[CCSD(T)//ωB97X-D3(BJ)] dissociative ionization of gaseous InF₃(CO) by electron impact to give InF₃ + CO⁺ + 2 e⁻ (remark: not checked against measurements): thermochemical threshold energy at 0 K = 14.48 eV
[CCSD(T)//ωB97X-D3(BJ)] gas-phase EI fragmentation pathway TaCl₂(NH₂) + e⁻ → TaCl(NH₂) + Cl⁺ + 2e⁻ (remark: not checked against measurements; a ground state's spin is unsure): thermochemical threshold energy at 0 K = 17.74 eV
[ωB97M-V//ωB97X-D3(BJ)] the gas-phase dissociative electron attachment e⁻ + VBr → V + Br⁻ (remark: not checked against measurements; a ground state's spin is unsure): thermochemical threshold energy at 0 K = 0.36 eV
[B2GP-PLYP-D3(BJ)//ωB97X-D3(BJ)] electron-impact fragmentation of SiCl₃(NH₃) gas into the anion SiCl₃⁻ and the cation NH₃⁺ (remark: not checked against measurements): thermochemical threshold energy at 0 K = 7.49 eV
[r2SCAN-D4//ωB97X-D3(BJ)] gas-phase ion-pair dissociation e⁻ + RhO(OH)₂ → Rh(OH)₂⁺ + O⁻ + e⁻ (remark: not checked against measurements; a ground state's spin is unsure): thermochemical threshold energy at 0 K = 11.98 eV
[ωB97M-V//ωB97X-D3(BJ)] gas-phase ion-pair formation e⁻ + Ge(OMe)4 → Ge(OMe)3⁻ + OCH3⁺ (rearranged) + e⁻ (remark: not checked against measurements): thermochemical threshold energy at 0 K = 8.37 eV
[CCSD(T)//ωB97X-D3(BJ)] gas-phase EI fragmentation pathway VBr₃ + e⁻ → VBr₂ + Br⁺ + 2e⁻ (remark: not checked against measurements; some of this molecule's thresholds have a large triples correction): thermochemical threshold energy at 0 K = 14.52 eV
[B2GP-PLYP-D3(BJ)//ωB97X-D3(BJ)] gas-phase dissociative ionization e⁻ + PH2(OiPr) → PH(OiPr)⁺ + H + 2 e⁻ (remark: not checked against measurements): thermochemical threshold energy at 0 K = 10.68 eV
[B2GP-PLYP-D3(BJ)//ωB97X-D3(BJ)] gas-phase dissociative electron attachment e⁻ + Ti(SiH3)(OMe)3 → Ti(OMe)3⁻ + SiH3 (remark: not checked against measurements): thermochemical threshold energy at 0 K = 2.22 eV
[CCSD(T)//ωB97X-D3(BJ)] gas-phase dissociative ionization e⁻ + SnMe2(NH2) → SnMe2⁺ + NH2 + 2 e⁻ (remark: not checked against measurements): thermochemical threshold energy at 0 K = 9.85 eV
[ωB97M-V//ωB97X-D3(BJ)] the gas-phase dissociative electron attachment e⁻ + BH2(NHtBu) → BH2⁻ + NHtBu (remark: not checked against measurements; a ground state's spin is unsure): thermochemical threshold energy at 0 K = 5.63 eV
[B2GP-PLYP-D3(BJ)//ωB97X-D3(BJ)] the gas-phase dissociative ionization e⁻ + VOBr3 → VOBr2 + Br⁺ + 2 e⁻ (remark: not checked against measurements): thermochemical threshold energy at 0 K = 15.05 eV
[r2SCAN-D4//ωB97X-D3(BJ)] the gas-phase dissociative electron attachment e⁻ + Ga(allyl) → Ga + allyl⁻ (remark: not checked against measurements): thermochemical threshold energy at 0 K = 1.85 eV
[r2SCAN-D4//ωB97X-D3(BJ)] gas-phase dissociative electron attachment e⁻ + Mo(cod)(CO)2 → Mo(CO)2⁻ + cod, cod: 1,5-cyclooctadiene (remark: not checked against measurements): thermochemical threshold energy at 0 K = 1.58 eV
[B2GP-PLYP-D3(BJ)//ωB97X-D3(BJ)] gas-phase dissociative electron attachment e⁻ + phenol → Ph + OH⁻ (remark: not checked against measurements): thermochemical threshold energy at 0 K = 2.97 eV
[PBE0-D3(BJ)//ωB97X-D3(BJ)] the gas-phase dissociative electron attachment e⁻ + 2-C5F8 → CF3CCCF2CF2 + F⁻, parent molecule: octafluoro-2-pentyne (remark: not checked against measurements): thermochemical threshold energy at 0 K = 1.91 eV